DFT results

Calculations on GaLaNi2 (P6_3/mmc, No. 194) with PET-OMat-S (machine-learned potential) yield a volume per atom of 18.3 Å3/atom.